First-principles data

formula  case  theory  remark  result
CCHCHCHCO adsorbed on Co(0001)  -  rev-vdW-DF2  this method missed its lab check  formation energy taking CH4(g), H2O(g) and H2(g) as reference states 5.59 eV
interstitial O2 in a-Ga2O3  at a site beside a void where it rests at charge 0 as a triplet O2 molecule, with O bonded to no metal, and O bonded to no metal, Fermi level at the conduction band minimum, against O2 gas  HSE06  a learned potential made the glass; not checked against measurements, and a related check on crystals missed; without dispersion; one site in one model  formation energy of the defect in the 0 charge state 0.93 eV; formation energy of the defect in the -1 charge state -0.52 eV; formation energy of the defect in the -2 charge state -1.60 eV
atomic N on C-precovered Ir(111) (3.9 C/nm²)  1.03 nm² cell  optB88-vdW//rev-vdW-DF2  the same calculation in rev-vdW-DF2 missed its lab check on clean surfaces; the search may have missed a lower arrangement of the layer  E_f (vs. NH3(g), H2(g)) 1.05 eV; adsorption energy relative to that on the clean surface (positive = destabilized) 0.54 eV
interstitial H near the interface of Si3N4 on Si(001)  1.3 Å into the amorphous Si3N4 from interface 2, bonded to 1 N at charge +1, bonded to 1 Si at charge -1, Fermi level at the VBM of Si, against H2 molecules  r²SCAN  one site in one model; a lower state of another sort isn't counted; the defect moves or rebonds away from this site; not checked against measurements  formation energy, charge state 0 1.49 eV
Ta(C2H5)Br4 on the Al-terminated (110) surface of Al3Ta  -  rev-vdW-DF2  this method missed its lab check  formation energy referenced to solid Ta and gas-phase HBr, CH4 and H2 -3.71 eV
NH2 on Mo(110) with 3.6 preadsorbed Br atoms per nm²  1.12 nm² cell  optB88-vdW//rev-vdW-DF2  the same calculation in rev-vdW-DF2 missed its lab check on clean surfaces  E_f (vs. NH3(g), H2(g)) -1.24 eV; adsorption energy relative to that on the clean surface (positive = destabilized) 0.03 eV
a-In2O3 with interstitial F  at a site where it rests at charge -1 as a fluoride ion, with F bonded to In at 2.11 Å, In at 2.28 Å, Fermi level at the conduction band minimum, against ½F2  HSE06  a learned potential made the glass; not checked against measurements; one site in one model  formation energy of the defect in the -1 charge state -2.28 eV
substitutional fluorine impurity (F_O) in low-density (5.53 g cm⁻³) amorphous InGaZnO4  at an O site originally bonded to Ga at 1.81 Å, Ga at 1.90 Å, In at 2.14 Å, Fermi level at the conduction band minimum, against ½F2 and ½O2  HISS  a learned potential made the glass; not checked against measurements; one site in one model; includes a lasting rearrangement of the glass  formation energy of the defect in the -1 charge state 0.28 eV